BaPbSn2O6 (space group P4/mmm), -1.6% uniaxial strain along [110] by HSE06@PBE => calculated electronic band gap 2.94 eV
L21 MnNi₂Ge by PBE (remark: without LO-TO splitting) => highest Γ-point phonon frequency 236 cm⁻¹